First-principles data

NiCu7 [C2/m]; PET-OMat-S (machine-learned potential) (remark: without LO-TO splitting); highest optical phonon frequency at Γ: 261 cm-1
Ba2GaFeO4F2 [I4/mmm]; CHGNet 0.3.0 (machine-learned potential) (remark: without LO-TO splitting); highest optical phonon frequency at Γ: 613 cm-1